Computed values

Compound & Symmetry & Functional & Result \\
\hline
ScZr$_{3}$P$_{4}$ & P2/c & DFT (r2SCAN) & mean interband ε2 from 800 to 2500 nm 15 \\
TlCuSbSe$_{3}$ & P2$_{1}$/m & r2SCAN+rVV10 & electrons per atom (filled shells, Tl 6s) 1.9; band centre from the Fermi level (filled shells, Tl 6s) -4.77 eV; electrons per atom (filled shells, Tl 6p) 1.1; electrons per atom (filled shells, Cu 3d) 9.7; band centre from the Fermi level (filled shells, Cu 3d) -2.37 eV; electrons per atom (filled shells, Sb 5s) 1.8 \\
PtSe$_{2}$ (platinum diselenide) & Pnma & DFT (r2SCAN) & electrons per atom (filled shells, Pt 5d) 8.4; band centre from the valence band top (filled shells, Pt 5d) -4.27 eV; electrons per atom (filled shells, Se 4p) 4.3; band centre from the valence band top (filled shells, Se 4p) -3.66 eV \\
SrHf(BO$_{3}$)$_{2}$ & R$\bar{3}$ & DFT (r2SCAN) & bulk modulus 112 GPa \\
AgCs2F6Ga & Fm-3m, cubic & DFT (r2SCAN) & energy of formation -2.7 eV per atom \\
WMo$_{3}$Te$_{6}$Se$_{2}$ & P$\bar{6}$m2 & r2SCAN+rVV10 & hole mass (in the ab plane) 0.80 m_e; hole mass (along c) 49 m_e \\
(BIBr2)(BI3) & Pm & r2SCAN+rVV10 & electron density of states mass 3.4 m_e; effective density of conduction states at 300 K 1.6e+20 per cm³; distance to the next conduction band 0.23 eV; hole mass 1.8 m_e; hole density of states mass 4.7 m_e; effective density of valence states at 300 K 2.5e+20 per cm³ \\
La$_{2}$InSb$_{4}$ & P$\bar{4}$m2 & r2SCAN+rVV10 & plasma frequency 3.98 eV; rms Fermi velocity 8.38 ×10⁵ m/s; resistivity times mean free path 29.5 ×10⁻¹⁶ Ω m²; lowest plasma frequency 1.55 eV; highest plasma frequency 4.75 eV; resistivity times mean free path along best axis 21.5 ×10⁻¹⁶ Ω m² \\
C$_{20}$H$_{22}$N$_{4}$O$_{6}$S$_{2}$ & P$\bar{1}$ & r2SCAN+rVV10 & electrons per atom (filled shells, N 2p) 3.1; band centre from the valence band top (filled shells, N 2p) -4.41 eV; electrons per atom (filled shells, S 3p) 2.7; band centre from the valence band top (filled shells, S 3p) -4.66 eV \\
Y$_{3}$Mg$_{2}$In$_{4}$ & C2/m & DFT (r2SCAN) & mean Bader charge (Y) 1.38 e; mean Bader charge (Mg) 1.33 e; mean Bader charge (In) -1.70 e \\
La$_{5}$Ge$_{2}$Bi$_{2}$ & Cmce & r2SCAN+rVV10 & states at the Fermi level per eV per atom of its element (La 5d) 1.11; states at the Fermi level per eV per atom of its element (La 4f) 0.073; states at the Fermi level per eV per atom of its element (Ge 4s) 0.004; states at the Fermi level per eV per atom of its element (Ge 4p) 0.080; states at the Fermi level per eV per atom of its element (Bi 6s) 0.007; states at the Fermi level per eV per atom of its element (Bi 6p) 0.083 \\
ScIn$_{3}$F$_{6}$ & Fmmm & r2SCAN shifted to the HSE06 gap & theoretical onset above band gap 0.11 eV; onset of direct absorption at 10 per μm 2.39 eV; direct absorption at 589 nm 0.00 per μm; efficiency of an ideal solar cell 0.5 μm thick by direct absorption 18.3 % \\